Simulation summary

Q: What does r²SCAN+U give for LiCrO5As (No. 7) (remark: the magnetic order is undecided)?
A: The magnetization M is 0.25 μB per atom.

Task: estimate the DFT-PBE result for AlB2-type CaB2.
Answer: incompressibility 121 GPa